Computed values

A C atom (in C6H17HfN2O2; bonded to 3 H and N; one of 2 alike) of the adsorbed product of the step O-Hf(NEtMe)3* + H2O2 → O-Hf(NEtMe)2(OOH)* + HNEtMe (earlier: Hf(NEtMe)4 binds at O-H and loses NEtMe as HNEtMe) on hydroxylated α-cristobalite SiO₂(101) (single silanols, 4.9 OH/nm²) (surface coverage 0.61 nm⁻²) was studied in r2SCAN on r2SCAN+rVV10 geometries (remark: the product may have lower forms), where its Bader charge on C in the ground state equals 0.36 e, its QTAIM charge of C in the presence of the core hole, including the hole's charge equals -0.73 e, its number of electrons gained by the adsorbate on core-hole formation from Bader analysis, which overestimates the charge transfer equals 0.10 and its max–min spread in initial-state C 1s chemical shifts among like atoms equals 0.10 eV.